{"compound": "In2GaAs2Sb", "space_group": "I-4m2, No. 119", "system": "(100) face, 10.7 Å thick film", "method": "vdW-DF2", "computed band gap [eV]": 0.17}
{"compound": "Sc6Rh5Ge", "space_group": "Immm, No. 71", "method": "BEEF-vdW", "computed band gap [eV]": 0.00}
{"compound": "MnIr3", "space_group": "Pm-3m, No. 221", "method": "r2SCAN+rVV10", "computed band gap [eV]": 0.00}
{"compound": "CsYSnCl6", "space_group": "P312, No. 149", "system": "(11-20) face, 10.8 Å thick film", "method": "hybrid DFT (HSE06)", "computed band gap [eV]": 4.70}
{"compound": "Zn3SeTe2", "space_group": "P63mc, No. 186", "system": "(10-10) face, 7.2 Å thick film", "method": "hybrid DFT (HSE06)", "computed band gap [eV]": 2.42}
{"compound": "Cd2BiSbO6", "space_group": "R3, No. 146", "method": "GW (G0W0@PBEsol)", "computed band gap [eV]": 2.72}
{"compound": "Ir2NiO6", "space_group": "P42/mnm", "method": "HSE12s", "computed band gap [eV]": 0.00}
{"compound": "Zr2Ge", "space_group": "P-62m, No. 189", "method": "DFT-PBEsol", "computed band gap [eV]": 0.00}
{"compound": "La3LuCo2Sn5", "space_group": "Cm", "method": "DFT (r2SCAN)", "computed band gap [eV]": 0.00}
{"compound": "VAu2", "space_group": "Cmcm, No. 63", "method": "DFT (LDA)", "computed band gap [eV]": 0.00}
{"compound": "GaAlPAs", "space_group": "P3m1, No. 156", "system": "(11-20) face, 7.8 Å thick film", "method": "GW (G0W0@r2SCAN)", "computed band gap [eV]": 2.82}
{"compound": "LiYbPb", "system": "(11-20)-oriented film, ≈10 Å thick, Li → Au substitution at the outermost Li sites", "method": "HISS", "computed band gap [eV]": 0.00}